Simulation summary

| crystal | space group | case | functional | remark | result |
|---|---|---|---|---|---|
| Ru2Al3 | I4/mmm | unsupported 1.43-nm-thick nanosheet with (001) faces, made, 10-atomic-layer slab, Al-terminated on both sides, unrelaxed spacing of 1.26 Å to the subsurface Ru layer | r2SCAN | not checked against measurements | energy ΔE above the bulk crystalline phase (T = 0 K) 0.162 eV/atom; effective surface energy γ_eff at 0 K (excess energy per nominal area) 1.37 J/m² |
| titanium | P63/mmc | suspended 1.03 nm diameter [2-1-10]-oriented nanowire, periodic cell containing 14 atoms | PBEsol on rescaled r2SCAN geometries | not checked against measurements | energy ΔE above the bulk crystalline phase (T = 0 K) 0.926 eV/atom; effective surface energy γ_eff at 0 K (excess energy per nominal area) 2.25 J/m² |
| Al3Hf | I4/mmm | free-standing 0.81 nm thick (101) film, D022 structure, 9 atomic layers, both faces Al-terminated and cut 0.90 Å above the next Al layer | PBEsol on rescaled r2SCAN geometries | not checked against measurements; partly reconstructed from the ideal cut | per-atom excess energy E_exc vs. bulk (0 K, extra atoms vs. Al metal) 0.424 eV/atom; E_excess/A_nominal at 0 K (surplus atoms vs. metallic Al) 1.61 J/m² |
| Os2Al3 | I4/mmm | unsupported 1.76-nm-thick nanosheet with (110) faces, made, 8-layer slab | RPBE on rescaled r2SCAN geometries | not checked against measurements | energy ΔE above the bulk crystalline phase (T = 0 K) 0.198 eV/atom; effective surface energy γ_eff at 0 K (excess energy per nominal area) 1.99 J/m² |